Simulation summary

Compound; Symmetry; Theory; Remark; Result; measured
AuNi2Si; I4/mcm, no. 140; r2SCAN; -; "density 11.19 g cm⁻³; mean nearest-neighbour distance 2.356 Å; a 5.243 Å; lattice parameter c 7.397 Å; average Au-site bond length (12 nearest neighbors) 2.656 Å"; -
ZnGa2GeN4; Pmm2, no. 25; r2SCAN; -; "density 6.052 g cm⁻³; mean nearest-neighbour distance 1.879 Å; a 3.170 Å; b 6.416 Å; lattice parameter c 4.499 Å; average Ge-site bond length (4 nearest neighbors) 1.884 Å"; -
MnTe (manganese telluride); P42/mnm, no. 136; r2SCAN; not the ground state; "density 4.470 g cm⁻³; mean nearest-neighbour distance 2.745 Å; a 7.691 Å; lattice parameter c 4.585 Å; average Mn-site bond length (4 nearest neighbors) 2.764 Å"; MnTe (hexagonal, P63/mmc): density 6 g/cm³ (298 K)
Pt4NiPd3Si4; I-42m, no. 121; r2SCAN; -; "density 12.46 g cm⁻³; mean nearest-neighbour distance 2.350 Å; a 5.236 Å; lattice parameter c 12.35 Å; average distance from Ni to its 12 nearest neighbors 2.628 Å; average distance from Pd to its 12 nearest neighbors 2.680 Å"; -
Heusler CrFe2Ga; Fm-3m, no. 225; r2SCAN; doubtful; "density 7.956 g cm⁻³; mean nearest-neighbour distance 2.510 Å; a 5.798 Å; average Fe-site bond length (8 nearest neighbors) 2.510 Å"; a = 5.824 Å (L2_1)
PbSi7C2Ge6; Imm2, no. 44; r2SCAN; -; "density 4.737 g cm⁻³; mean nearest-neighbour distance 2.197 Å; a 7.381 Å; b 7.574 Å; lattice parameter c 10.83 Å; average Pb-site bond length (4 nearest neighbors) 2.624 Å"; -
YTi3Al8; R3m, no. 160; r2SCAN; -; "density 3.659 g cm⁻³; mean nearest-neighbour distance 2.730 Å; a 5.228 Å; lattice parameter c 25.79 Å; average Ti-site bond length (16 nearest neighbors) 3.094 Å"; -
ZrScAg8; P4/m, no. 83; r2SCAN; -; "density 9.311 g cm⁻³; mean nearest-neighbour distance 2.912 Å; a 6.624 Å; lattice parameter c 4.061 Å; average distance from Zr to its 12 nearest neighbors 2.937 Å; average distance from Sc to its 12 nearest neighbors 2.926 Å"; -
Sr2Ca4Te3Se3; C2/m, no. 12; r2SCAN; -; "density 4.269 g cm⁻³; mean nearest-neighbour distance 3.059 Å; a 7.702 Å; b 13.32 Å; lattice parameter c 7.681 Å; angle β between the conventional lattice vectors a and c 109.4 °"; -
SrCa3N4H2; P1, no. 1; r2SCAN; -; "density 2.845 g cm⁻³; mean nearest-neighbour distance 1.917 Å; a 4.123 Å; b 6.253 Å; lattice parameter c 6.545 Å; average distance from Sr to its 7 nearest neighbors 2.575 Å"; -
CsRb5Au2C8N8; P1, no. 1; r2SCAN; -; "density 3.521 g cm⁻³; mean nearest-neighbour distance 1.705 Å; a 8.400 Å; b 8.533 Å; lattice parameter c 8.565 Å; average distance from Cs to its 10 nearest neighbors 3.381 Å"; -
Cr8N; Fm-3m, no. 225; r2SCAN; -; "density 7.216 g cm⁻³; mean nearest-neighbour distance 2.040 Å; a 7.342 Å; mean radius of the first coordination shell around the chromium site 2.453 Å"; -
Mg2Cu2SnSb; P-4m2; PBEsol; -; "density 5.939 g cm⁻³; mean nearest-neighbour distance 2.663 Å; average distance from Sn to its 4 nearest neighbors 2.663 Å; average distance from Sb to its 4 nearest neighbors 2.664 Å"; -
AgAl4Si; P4/mmm, no. 123; r2SCAN; -; "density 3.707 g cm⁻³; mean nearest-neighbour distance 2.608 Å; a 4.415 Å; lattice parameter c 5.605 Å; average Ag-site bond length (8 nearest neighbors) 2.624 Å"; -
MgHf2C; P63/mmc, no. 194; r2SCAN; -; "density 8.963 g cm⁻³; mean nearest-neighbour distance 2.515 Å; a 3.279 Å; lattice parameter c 15.65 Å; average Hf-site bond length (3 nearest neighbors) 2.261 Å"; -
Ga4PBiSb2; Pmm2, no. 25; r2SCAN; -; "density 5.828 g cm⁻³; mean nearest-neighbour distance 2.525 Å; a 4.248 Å; b 8.531 Å; lattice parameter c 5.995 Å; average Bi-site bond length (4 nearest neighbors) 2.726 Å"; -
ordered Ba0.5Sr0.5Zn2; P6/mmm, no. 191; r2SCAN; -; "density 5.076 g cm⁻³; mean nearest-neighbour distance 2.907 Å; a 4.578 Å; lattice parameter c 8.769 Å; average Zn-site bond length (3 nearest neighbors) 2.643 Å"; -
V3Zn4; P6/mmm, no. 191; r2SCAN; -; "density 6.943 g cm⁻³; mean nearest-neighbour distance 2.528 Å; a 4.822 Å; lattice parameter c 4.921 Å; mean radius of the first coordination shell around the zinc site 2.863 Å"; -
Ba2Rh4Ga2AsP; Amm2, no. 38; r2SCAN; -; "density 7.348 g cm⁻³; mean nearest-neighbour distance 2.563 Å; a 5.868 Å; b 5.868 Å; lattice parameter c 12.23 Å; average distance from As to its 4 nearest neighbors 2.422 Å"; -
TiSi (titanium monosilicide); Cmcm, no. 63; r2SCAN; -; "density 4.274 g cm⁻³; mean nearest-neighbour distance 2.464 Å; average distance from Ti to its 7 nearest neighbors 2.624 Å"; TiSi (Pnma): density 4.21 g/cm³ (X-ray)
Y3Fe2Zn; P4/mmm; r2SCAN; -; "density 5.646 g cm⁻³; mean nearest-neighbour distance 2.970 Å; a 3.599 Å; lattice parameter c 10.08 Å; average Fe-site bond length (8 nearest neighbors) 2.983 Å"; -
Ru3NiSi2; P-4m2; r2SCAN; -; "density 8.257 g cm⁻³; mean nearest-neighbour distance 2.384 Å; a 3.882 Å; lattice parameter c 5.580 Å; average Ru-site bond length (4 nearest neighbors) 2.397 Å"; -
In2PBi; I-42d, no. 122; r2SCAN; -; "density 6.203 g cm⁻³; mean nearest-neighbour distance 2.664 Å; a 6.343 Å; lattice parameter c 12.50 Å; average P-site bond length (4 nearest neighbors) 2.586 Å"; -
ZnHf4InC2; P-6m2, no. 187; r2SCAN; -; "density 11.24 g cm⁻³; mean nearest-neighbour distance 2.460 Å; a 3.286 Å; lattice parameter c 14.50 Å; average Zn-site bond length (12 nearest neighbors) 3.125 Å"; -